At the r2SCAN meta-GGA level, IrYGe (P-62m, hexagonal) shows a worst-axis resistivity scaling figure of merit ρ0 × λ of 94.0 ×10⁻¹⁶ Ω m².

According to r2SCAN meta-GGA, In3Y2Ca2 (R-3m, rhombohedral) has a worst-axis resistivity scaling figure of merit ρ0 × λ of 31.4 ×10⁻¹⁶ Ω m².

According to r2SCAN meta-GGA, GaAg4Sc5 (P4/mmm, tetragonal) has a worst-axis resistivity scaling figure of merit ρ0 × λ of 19.9 ×10⁻¹⁶ Ω m².

At the r2SCAN+rVV10 level, Bi4Pt2Sr3 (C2/m, monoclinic) shows a worst-axis resistivity scaling figure of merit ρ0 × λ of 86.6 ×10⁻¹⁶ Ω m².

At the r2SCAN meta-GGA level, InZr4C2Sb (P-6m2, hexagonal) shows a worst-axis resistivity scaling figure of merit ρ0 × λ of 53.8 ×10⁻¹⁶ Ω m².

According to r2SCAN meta-GGA, In4Ag2Ba3 (C2/m, monoclinic) has a worst-axis resistivity scaling figure of merit ρ0 × λ of 40.1 ×10⁻¹⁶ Ω m².

At the r2SCAN meta-GGA level, Ba2Mg12In5 (R-3m) shows a worst-axis resistivity scaling figure of merit ρ0 × λ of 32.9 ×10⁻¹⁶ Ω m².

According to r2SCAN meta-GGA, Al3MgSc5 (P63/mcm, hexagonal) has a worst-axis resistivity scaling figure of merit ρ0 × λ of 50.1 ×10⁻¹⁶ Ω m² and a transport spin polarization of 20 %.

According to r2SCAN meta-GGA, Pt4Sc3Y2 (P21/c, monoclinic) has a worst-axis resistivity scaling figure of merit ρ0 × λ of 30.9 ×10⁻¹⁶ Ω m².

According to r2SCAN meta-GGA, GaZnAg2Mg (P3m1, trigonal) has a worst-axis resistivity scaling figure of merit ρ0 × λ of 13.2 ×10⁻¹⁶ Ω m².

At the r2SCAN meta-GGA level, Ag3Pd6Ge (P21/m, monoclinic) shows a worst-axis resistivity scaling figure of merit ρ0 × λ of 17.7 ×10⁻¹⁶ Ω m².

At the r2SCAN meta-GGA level, VRuRhGa (P4mm) shows a worst-axis resistivity scaling figure of merit ρ0 × λ of 58.4 ×10⁻¹⁶ Ω m² and a transport spin polarization of 29 %.